Computed values

Calculations on Pt$_2$SnSe$_6$ in C2/m with r²SCAN+rVV10 yield an electron mass within layers of 0.46 m_e, an electron density of states mass of 0.76 m_e, an effective density of conduction states at 300 K of 1.7e+19 per cm³, a distance to the next conduction band of 0.49 eV, a hole mass of 0.61 m_e and a hole mass within layers of 1.6 m_e.
With r²SCAN+rVV10, we obtain for C$_{20}$H$_{12}$Ag$_2$O$_4$ in C2/c an electron mass within layers of 11 m_e, an electron density of states mass of 13 m_e, an effective density of conduction states at 300 K of 1.2e+21 per cm³, a distance to the next conduction band of 0.00 eV, a hole mass of 2.5 m_e and a hole mass within layers of 1.7 m_e.
With r²SCAN+rVV10, we obtain for AlHCl4 in C2/c an electron mass within layers of 1.4 m_e, an electron density of states mass of 2.4 m_e, an effective density of conduction states at 300 K of 9.3e+19 per cm³, a distance to the next conduction band of 0.14 eV, a hole mass of 4.5 m_e and a hole mass within layers of 3.2 m_e.
Calculations on Tl$_2$ReI$_4$Cl$_2$ in C2/m with r²SCAN+rVV10 yield an electron mass within layers of 0.91 m_e, an electron density of states mass of 2.0 m_e, an effective density of conduction states at 300 K of 6.9e+19 per cm³, a distance to the next conduction band of its spin of 0.34 eV, a hole mass of 1.5 m_e and a hole mass within layers of 1.5 m_e.
Calculations on C6H4AgN3O3 in P2_1/c, no. 14 with r²SCAN+rVV10 yield an electron mass within layers of 11 m_e, an electron density of states mass of 15 m_e, an effective density of conduction states at 300 K of 1.5e+21 per cm³, a distance to the next conduction band of 0.00 eV, a hole mass of 13 m_e and a hole mass within layers of 8.8 m_e.
With r²SCAN+rVV10, we obtain for YAsS$_4$ in P$\bar{1}$ an electron mass within layers of 0.64 m_e, an electron density of states mass of 1.6 m_e, an effective density of conduction states at 300 K of 5.3e+19 per cm³, a distance to the next conduction band of 0.61 eV, a hole mass of 2.0 m_e and a hole mass within layers of 1.7 m_e.
Calculations on AgSO4·H2O in P-1 with r²SCAN yield an electron mass within layers of 23 m_e, an electron density of states mass of 11 m_e, an effective density of conduction states at 300 K of 9.2e+20 per cm³, a distance to the next conduction band of its spin of 0.10 eV, a hole mass of 15 m_e and a hole mass within layers of 13 m_e.
With r²SCAN+rVV10, we obtain for InSeBr in C2/m an electron mass within layers of 0.23 m_e, an electron density of states mass of 0.23 m_e, an effective density of conduction states at 300 K of 2.7e+18 per cm³, a distance to the next conduction band of 0.21 eV, a hole mass of 0.92 m_e and a hole mass within layers of 2.0 m_e.
Calculations on BaCaI$_4$ in P2/m with r²SCAN+rVV10 yield an electron mass within layers of 0.55 m_e, an electron density of states mass of 0.94 m_e, an effective density of conduction states at 300 K of 2.3e+19 per cm³, a distance to the next conduction band of 0.32 eV, a hole mass of 0.98 m_e and a hole mass within layers of 1.9 m_e.
Calculations on Fe$_2$VS$_3$ in P2$_1$/m with r²SCAN+rVV10 yield an electron mass within layers of 5.8 m_e, an electron density of states mass of 8.1 m_e, an effective density of conduction states at 300 K of 5.8e+20 per cm³, a distance to the next conduction band of its spin of 0.04 eV, a hole mass of 2.2 m_e and a hole mass within layers of 1.8 m_e.
With r²SCAN+rVV10, we obtain for NaUI$_4$ in C2/m an electron mass within layers of 0.82 m_e, an electron density of states mass of 0.89 m_e, an effective density of conduction states at 300 K of 2.1e+19 per cm³, a distance to the next conduction band of its spin of 0.67 eV, a distance to the conduction bottom of the other spin of 0.62 eV and a hole mass of 6.8 m_e.
Calculations on NpSe$_2$S in P2$_1$/m with r²SCAN+rVV10 yield an electron mass within layers of 5.9 m_e, an electron density of states mass of 10 m_e, an effective density of conduction states at 300 K of 8.2e+20 per cm³, a distance to the next conduction band of its spin of 0.00 eV, a hole mass of 0.38 m_e and a hole mass within layers of 0.26 m_e.